DFT results

We ran hybrid DFT (HSE06) on Ag2B2SSe3 (space group #1) and found that its onset of strong absorption (10 per μm) is 3.419 eV, its reflectance at 589 nm is 24.01 %, its refractive index at 589 nm is 2.922, its extinction coefficient at 589 nm is 0.000, its refractive index at 193 nm is 2.291 and its extinction coefficient at 193 nm is 2.030.